Simulation summary

RbNiPS4 [I4/mcm] by r2SCAN+rVV10 → electron mass m* in the basal (ab) plane 1.3 mₑ, electron mass parallel to the c-axis 0.82 mₑ
KMn2VCl8 [#12] by r2SCAN+U+rVV10 → a-axis electron effective mass 10 mₑ, b-axis electron effective mass 15 mₑ
Na4Y3NpSe8 [#166] by r2SCAN+rVV10 → electron mass m* in the basal (ab) plane 0.50 mₑ, electron mass parallel to the c-axis 0.74 mₑ
Cs2PdBr4 [P4/mmm] by r2SCAN+rVV10 → electron mass m* in the basal (ab) plane 0.74 mₑ, electron mass parallel to the c-axis 30 mₑ
barium trimolybdate [#14] by r2SCAN meta-GGA → b-axis electron effective mass 0.72 mₑ, me* (26° from c*) 4.8 mₑ, electron effective mass at 26° from the a axis 19 mₑ
CsMnO2 [#15] by r2SCAN+U → b-axis electron effective mass 0.81 mₑ, me* at 12° from [101] 0.89 mₑ, me* at 24° from [10−1] 1.1 mₑ
Ba(C2H2O4)(C2O4)·2H2O [#15] by r2SCAN+rVV10 → b-axis electron effective mass 4.3 mₑ
iron mercury thiocyanate [#82] by r2SCAN meta-GGA → electron mass m* in the basal (ab) plane 1.5 mₑ, electron mass parallel to the c-axis 4.5 mₑ
Ba5SiO4Cl6 [#15] by r2SCAN meta-GGA → me* at 11° from [10−1] 0.56 mₑ, b-axis electron effective mass 0.71 mₑ, conduction-band effective mass along the [101] axis 0.71 mₑ
MnGeF4 [#31] by r2SCAN+U → b-axis electron effective mass 0.83 mₑ, a-axis electron effective mass 0.86 mₑ, electron mass parallel to the c-axis 1.1 mₑ
Li8Nb2O9 [P-1] by r2SCAN meta-GGA → a-axis electron effective mass 0.68 mₑ, me* (13° from c*) 3.9 mₑ, electron effective mass at 13° from the normal to the ac plane 35 mₑ
Rb2NdTbS4 [P2/m] by r2SCAN+rVV10 → b-axis electron effective mass 0.50 mₑ, a-axis electron effective mass 0.54 mₑ, effective mass of electrons along the ab-plane normal 0.73 mₑ
Li4PdIrO6 [C2] by r2SCAN meta-GGA → electron effective mass at 2° from the a axis 4.3 mₑ, b-axis electron effective mass 6.4 mₑ, me* (2° from c*) 18 mₑ
LaPrGeCl2 [P3m1] by r2SCAN+rVV10 → electron mass m* in the basal (ab) plane 0.28 mₑ, electron mass parallel to the c-axis 0.65 mₑ
CuCd2(AsO4)2 [#2] by r2SCAN meta-GGA → a-axis electron effective mass 11 mₑ
NaZrBr4 [#10] by r2SCAN+rVV10 → electron effective mass along a direction 3° from [001] 1.7 mₑ, b-axis electron effective mass 2.7 mₑ, me* at 3° from the (100) plane normal 16 mₑ
Ra2CeAg5S6 [#12] by r2SCAN meta-GGA → me* at 3° from the (100) plane normal 1.2 mₑ, b-axis electron effective mass 1.4 mₑ, electron effective mass along a direction 3° from [001] 2.1 mₑ
SrCrVO5 [#15] by r2SCAN+U → b-axis electron effective mass 1.3 mₑ, me* (10° from c*) 2.4 mₑ, electron effective mass at 10° from the a axis 3.2 mₑ
TlIn2UI6 [#146] by r2SCAN+U → electron mass m* in the basal (ab) plane 1.7 mₑ, electron mass parallel to the c-axis 1.1 mₑ
RbSb [#19] by r2SCAN+rVV10 → a-axis electron effective mass 0.25 mₑ, electron mass parallel to the c-axis 0.64 mₑ, b-axis electron effective mass 1.1 mₑ
Ac2GeBr2 [R-3m] by r2SCAN+rVV10 → electron mass m* in the basal (ab) plane 0.31 mₑ, electron mass parallel to the c-axis 2.3 mₑ
Mg2SiO4 [Fddd] by r2SCAN meta-GGA → electron mass parallel to the c-axis 0.39 mₑ, b-axis electron effective mass 0.41 mₑ, a-axis electron effective mass 0.42 mₑ
C4H12Cu2F4N2O4 [C2/c] by r2SCAN+rVV10 → b-axis electron effective mass 22 mₑ
Ag5CuF8 [#82] by r2SCAN meta-GGA → electron mass m* in the basal (ab) plane 12 mₑ, electron mass parallel to the c-axis 14 mₑ
ZrTe2S6 [C2/m] by r2SCAN+rVV10 → b-axis electron effective mass 0.24 mₑ, me* at 14° from [101] 0.76 mₑ, me* at 6° from [10−1] 4.5 mₑ
In3OCl7 [#156] by r2SCAN+rVV10 → electron mass m* in the basal (ab) plane 0.36 mₑ, electron mass parallel to the c-axis 0.52 mₑ
Li3AlBi2 [#72] by r2SCAN meta-GGA → b-axis electron effective mass 0.28 mₑ, a-axis electron effective mass 0.37 mₑ, electron mass parallel to the c-axis 0.54 mₑ
Bi2Po2S [#166] by r2SCAN+rVV10 → electron mass m* in the basal (ab) plane 0.058 mₑ, electron mass parallel to the c-axis 0.067 mₑ
Rb2K2CdSb2 [#166] by r2SCAN+rVV10 → electron mass m* in the basal (ab) plane 0.28 mₑ, electron mass parallel to the c-axis 0.23 mₑ
CsRbCdF4 [I4mm] by r2SCAN meta-GGA → electron mass m* in the basal (ab) plane 0.49 mₑ, electron mass parallel to the c-axis 0.54 mₑ
Ge2SiAs3 [#12] by r2SCAN+rVV10 → me* (2° from c*) 0.18 mₑ, electron effective mass at 2° from the a axis 0.37 mₑ, b-axis electron effective mass 0.38 mₑ
ordered Cd0.5Zn0.5Se [#156] by r2SCAN+rVV10 → electron mass m* in the basal (ab) plane 0.12 mₑ, electron mass parallel to the c-axis 0.12 mₑ